formula; system; theory; remark; ¹⁷O quadrupole coupling constant (C_Q) [MHz]; η (EFG)
amorphous InGaZnO₄ with a low mass density of 5.24 g cm⁻³; "O atom (bonded to 1 In, 1 Ga and 2 Zn; 3.94 Å from the defect) at interstitial H (charge -1; as H on metal; nearest metals Zn at 1.6 Å, Zn at 1.7 Å, Ga at 2.7 Å, Zn at 3.1 Å and In at 3.1 Å)"; DFT (r2SCAN); "such values missed their lab check; a learned potential made the glass; usually not the lowest form at this charge"; 2.33; 0.34